DFT results

When As substitution for Si at the Si-terminated CoSi₂(111) ∥ N-terminated wurtzite AlN(0001̄) CSL interface (areal solute density 1/1.10 nm⁻², commensurate 9:13 surface cells, θ = 13.9°, ε(AlN) = 0.7%, 0.7%) is calculated with r2SCAN (remark: not checked against measurements; an idealized interface, with no sites tried inside the AlN), the minimum segregation energy over all sites, relative to a substitutional site in bulk CoSi₂ (negative if bound) is -0.51 eV.